{"compound": "tetragonal tungsten disilicide (WSi2)", "space_group": "I4/mmm, no. 139", "system": "substitutional P impurity at the Si site (P_Si)", "method": "RPBE + defect scattering theory", "remark": "not checked against measurements; only the initial slope, as a whole at.% may add far less; may not be converged with the cell's size", "average residual resistivity per at.% over crystal directions, dilute limit [μΩ cm per at.%]": 6.75}
{"compound": "trigonal Al3Ni2", "space_group": "P-3m1, no. 164", "system": "substitutional Si impurity at the Al site (Si_Al), the 1a Al site", "method": "LAK + defect scattering theory", "remark": "not checked against measurements", "average residual resistivity per at.% over crystal directions, dilute limit [μΩ cm per at.%]": 1.36}
{"compound": "tetragonal zirconium trialuminide (Al3Zr)", "space_group": "I4/mmm, no. 139", "system": "interstitial N (N_i), D023 structure", "method": "LAK + defect scattering theory", "remark": "not checked against measurements; another form has nearly the same energy", "average residual resistivity per at.% over crystal directions, dilute limit [μΩ cm per at.%]": 21.9}
{"compound": "trigonal Al3Pd2", "space_group": "P-3m1, no. 164", "system": "antisite Al on the Pd sublattice (Al_Pd)", "method": "LAK + defect scattering theory", "remark": "not checked against measurements", "average residual resistivity per at.% over crystal directions, dilute limit [μΩ cm per at.%]": 8.10}